Calculated properties

According to r²SCAN, the Σ81 (778)[1-10] symmetric tilt grain boundary in bcc W has a shortest W–W interatomic distance of 2.42 Å.